r2SCAN run on Fe6YSi6 (space group P6/mmm, no. 191), Sn substituting for Si (Sn_{Si}) (site 2 of 3), on 1 of 18 sublattice sites finished: substitution energy = 1.20 eV
HSE06 run on CaIn2O4 (space group Cmcm), F substituting for O (next to 2 Ca and 3 In), 1 in 16 finished: substitution energy = 0.20 eV
HSE06 run on AlGaRu4Sc2 (space group P4/mmm, no. 123), Cd substituting for Ga (Cd_{Ga}), on 1 of 4 sublattice sites finished: substitution energy = 2.20 eV
HSE06 run on Al3Ga4Sb7 (space group P1, no. 1), Zn substituting for Al (Zn_{Al}) (site 1 of 2), on 1 of 6 sublattice sites (remark: doubtful) finished: substitution energy = 0.71 eV
HSE06 run on manganese ditelluride (space group Cmcm, no. 63), Al substituting for Mn (Al_{Mn}), on 1 of 8 sublattice sites (remark: doubtful: it includes the strain energy of another functional's geometry) finished: substitution energy = 0.38 eV
PBEsol run on Ge7SSe3Te3 (space group Cm, no. 8), Al substituting for Ge (Al_{Ge}) (site 2 of 7), on 1 of 28 sublattice sites finished: substitution energy = -0.17 eV
PET-OMat-S (machine-learned potential) run on TlSe-type InGaTe2 (space group I4/mcm), Rh substituting for Ga, 1 in 8 finished: substitution energy = 1.50 eV
r2SCAN run on Sn2Hf2S5Se3 (space group P3m1, no. 156), In substituting for Sn (In_{Sn}) (next to 3 S and 3 Se), on 1 of 6 sublattice sites (remark: doubtful: it includes the strain energy of another functional's geometry) finished: substitution energy = 0.32 eV
GAM run on BaTa4O6 (space group P4/mmm), Zr substituting for Ba, 1 in 4 (remark: doubtful: it includes the strain energy of another functional's geometry) finished: substitution energy = 4.41 eV
LDA run on In2RuY6 (space group P31m, no. 157), Zr substituting for Y (Zr_{Y}) (14-fold site), on 1 of 18 sublattice sites (remark: doubtful: it includes the strain energy of another functional's geometry) finished: substitution energy = 0.10 eV
r²SCAN+rVV10 run on Nb3WSeTe7 (space group Cm), As substituting for Se, 1 in 4 (remark: doubtful: the cells may differ in a second way, such as a distortion that only some of them made, so their differences needn't come from the stated change) finished: substitution energy = 1.01 eV
r²SCAN+rVV10 run on stannite copper cobalt tin selenide, Pb substituting for Cu (Pb_{Cu}), on 1 of 8 sublattice sites finished: substitution energy = 1.15 eV